First-principles data

compound, symmetry, method, remark, result
Y4CSeS2, P2/m, PBEsol, -, cell volume per atom 20.1 Å³/atom
Ba₂Au₃Ga, Pmm2, PBEsol, without LO-TO splitting, maximum zone-center phonon frequency (no LO-TO splitting) 180 1/cm